Computed values

| Compound | Space group | Functional | Lowest ω_opt(Γ) (< 0 if imaginary) [cm-1] |
|---|---|---|---|
| Lu3ZnN | P4/mmm | PBEsol | 87.39 |
| Mo4Ni | Fmmm | SevenNet-0 (machine-learned potential) | 47.82 |
| NiPdSi2O8 | Imm2 | PET-MAD-S 1.6 (machine-learned potential) | 125.0 |
| Sc2Ge3 | Immm | PET-MAD-S 1.6 (machine-learned potential) | -51.72 |
| Mg3PtAg2 | P4/mmm | SevenNet-0 (machine-learned potential) | 65.79 |
| HgMgSeTe | R3m | PET-OMat-S (machine-learned potential) | 24.34 |
| Hf2N2Se | P63/mmc | PET-OMat-S (machine-learned potential) | 52.13 |
| Cd3Zn2S2Te3 | Imm2 | PET-MAD-S 1.6 (machine-learned potential) | 26.29 |
| Ba2Rh2Zn | C2/c | PET-MAD-S 1.6 (machine-learned potential) | 48.56 |
| SrPtCl6 | R-3m | PET-OMat-S+D3(BJ) (machine-learned potential) | -64.18 |
| In4Ga2AlP7 | R3m | PET-MAD-S 1.6 (machine-learned potential) | 34.74 |
| NbPt2 | Fd-3m | HSE06 | -69.04 |
| NiRhAl2 | Fm-3m | GAM | 181.7 |
| BaAgBr6 | C2/m | PET-MAD-S 1.6 (machine-learned potential) | -60.40 |
| Rh4Co5Ni | P-6m2 | PET-OMat-S (machine-learned potential) | 42.40 |
| Zr2WGe6 | C222 | PBEsol | 87.30 |